DFT results

Crystal, Symmetry, Method, Energy of mixing from InSb and InAs in the F-43m structure [meV/atom]
tetragonal ordered InSb0.5As0.5, "P-4m2, No. 115", RPBE, 19.86